## interstitial O in a bcc Mo Σ27 (1 -4 1)/(-11 -4 5) asymmetric GB with 35.4° misorientation, stability rank 74 (of 87 sites, from the most stable down) by ML interatomic potential, 0.79 solute atoms per nm² of area
RPBE results
remark: not checked against measurements
binding energy relative to the solute's most stable bulk Mo site, negative when bound: -0.31 eV

## O diffusion along the coincidence interface of Mo(110) with Ti-terminated TiN(111), matched at 14:13 surface cells, rotated by 0.8°, TiN strained by 0.2% and -2.7%
DFT-r2SCAN results
remark: this method missed its lab check; an idealized interface
ΔE for moving the solute from its most stable bulk Mo site to the segregation site (negative = downhill): -3.35 eV